Calculated properties

compound  space group  system  functional  mean atomic volume [Å3/atom]
CaBeSi  P4/nmm  -  r²SCAN+rVV10  18.0
LiGdOSe  P4/nmm  -  r2SCAN meta-GGA  17.3
HfNF  P21/c  -  DFT (PBEsol)  12.3
PtIn  Immm  -  r2SCAN meta-GGA  20.6
ErCr4Al8  I4/mmm  -  r2SCAN meta-GGA  16.1
Bi2HgS4  C2/m  -  r²SCAN+rVV10  27.4
CuF  P3121  -  r2SCAN meta-GGA  12.2
Lu2Pt  Pnma  -  r2SCAN meta-GGA  23.1
CsCo3O6  P-31m  -  r²SCAN+U  14.5
RbNbCl6  C2/c  -  r2SCAN meta-GGA  28.3
OsRh2Ir2  I4/mmm  -  r2SCAN meta-GGA  14.0
HeTi8Mo4Al4  I4/mmm  spin-unpolarized  r2SCAN meta-GGA  15.6